r²SCAN (VASP) run on carborundum (P6_3mc, hexagonal), interstitial H at the single Shockley stacking fault (3,1) on (0001), polytype 4H, Zhdanov indices listed towards the silicon face, defect charge +1, with respect to its most favourable bulk site on whichever side of the polar fault is lower in energy (remark: not checked against measurements; a relaxation didn't converge; uncertain by about 0.005 eV from the potential step across the fault) finished: site energy at 5.8 Å from the fault center toward the cation face, next to 1 C = 0.017 eV, site energy at 12.3 Å from the fault center toward the anion face, next to 1 C = 0.001 eV, site energy at 13.0 Å from the fault center toward the anion face, next to 1 C = 0.026 eV, site energy at 14.3 Å from the fault center toward the anion face, next to 1 C = 0.013 eV
PBEsol on rescaled r²SCAN geometries (VASP) run on gallium monoarsenide (F-43m, cubic), interstitial H at the extrinsic stacking fault on (111), +1 charge state, referenced to its preferred bulk site on the energetically favored side of the polar fault (remark: not checked against measurements; uncertain by about 0.005 eV from the potential step across the fault) finished: site energy at 1.6 Å from the fault center toward the cation face, next to 1 As = -0.018 eV, site energy at 3.4 Å from the fault center toward the cation face, next to 1 As = -0.058 eV
r²SCAN (VASP) run on Si (Fd-3m), interstitial H at the intrinsic stacking fault on (111), charge +1, relative to its lowest site in the bulk (remark: not checked against measurements) finished: site energy at 0.0 Å from the fault center with 2 Si neighbors = 0.000 eV, site energy at 1.6 Å from the fault center with 2 Si neighbors = -0.036 eV, site energy at 1.9 Å from the fault center with 1 Si neighbors = 0.850 eV, site energy at 3.1 Å from the fault center with 2 Si neighbors = 0.000 eV, site energy at 4.7 Å from the fault center with 2 Si neighbors = 0.010 eV, site energy at 12.6 Å from the fault center with 2 Si neighbors = 0.008 eV
HSE06 on r²SCAN geometries (VASP) run on germanium (Fd-3m, cubic), Si on Ge's site at the intrinsic stacking fault on (111), charge q = 0, vs. the same site in the bulk crystal (remark: not checked against measurements) finished: E_seg (hexagonal stacking, 0.4 Å from the fault midplane) = 0.003 eV, E_seg (hexagonal stacking, 2.9 Å from the fault midplane) = 0.007 eV, site energy ΔE in a cubic (ABC) stacking environment, 3.7 Å from the central plane of the planar defect = -0.004 eV
PBEsol on rescaled r²SCAN geometries (VASP) run on aluminium (Fm-3m, cubic), interstitial He at the intrinsic stacking fault on (111), referenced to its energetically preferred bulk position (remark: not checked against measurements) finished: site energy at 1.3 Å from the fault center with 3 Al neighbors = -0.233 eV